First-principles data

With DFT-r2SCAN, we obtain for CsKPb2F6 (space group I-42m, no. 121) an E_f of -2.68 eV atom⁻¹.
Calculations on Cs2NiXeF6 (space group I4/mmm, no. 139) (no spin) with DFT-r2SCAN yield an E_f of -2.21 eV atom⁻¹.
With rev-vdW-DF2, we obtain for LiSr2Pt3 (space group R-3m, no. 166) a theoretical density of 10.74 g/cm^3, a decomposition energy ΔEd (compound minus competing phases) of -10 meV per atom and a Fermi-level density of states of 0.55 per eV per atom.
With DFT-r2SCAN, we obtain for LiAl2SbO6 (space group R-3, no. 148) a cell volume per atom of 9.4 Å³/atom.
With DFT-r2SCAN, we obtain for KGaO2 (space group P212121, no. 19) an E_f of -2.05 eV atom⁻¹.
With rev-vdW-DF2, we obtain for PbLuAuSe3 (space group Cmc21, no. 36) a theoretical density of 8.54 g/cm^3 and a decomposition energy ΔEd (compound minus competing phases) of 53 meV per atom.
With DFT-HSE06, we obtain for LiAgO2 (space group Imm2, no. 44) a computed bandgap of 1.99 eV.
With DFT-r2SCAN, we obtain for Rb2MnGeCl6 (space group Fm-3m) a max. atomic moment of 4.38 Bohr magnetons, a magnetization of 0.00 T and an E(lowest non-FM order) − E(FM) of -12 meV per magnetic atom.
Calculations on VOF (space group Pmn21, no. 31) with r²SCAN+U yield a total magnetic moment per atom of 0.67 μB/atom.
With r²SCAN+rVV10, we obtain for Pb8Te7I2 (space group C2/m, no. 12) a theoretical density of 7.59 g/cm^3, a decomposition energy ΔEd (compound minus competing phases) of 14 meV per atom and a cohesive energy of 3.18 eV atom⁻¹.
Calculations on Ir3PtB4 (space group P63/mmc, no. 194) with DFT-r2SCAN yield a cell volume per atom of 10.6 Å³/atom.
Calculations on Cs2ZnSiO4 (space group Imm2, no. 44) with r²SCANh yield a computed min. direct gap of 4.97 eV, a theoretical density of 4.12 g/cm^3 and a decomposition energy ΔEd (compound minus competing phases) of 75 meV per atom.